## As vacancy with added F near the interface of Al2O3 on cation-terminated In0.5Ga0.5As(001), 4.9 Å into the In0.5Ga0.5As from interface 1, its upper cation-terminated (001) face against Al2O3
HSE06 hybrid DFT results
remark: one site in one model; a metastable level; includes a wider rearrangement of the stack; this method missed its lab check
ε(+1/0) − E_VBM, In0.5Ga0.5As: 0.15 eV